crystal, space group, case, theory, remark, highest phonon wavenumber at q = 0 (without LO–TO splitting) [cm-1]
MgCd2ZnS4, P3m1, "+1.5% biaxial strain in the (0001) plane, other dimensions held", DFT-PBEsol, without LO-TO splitting, 360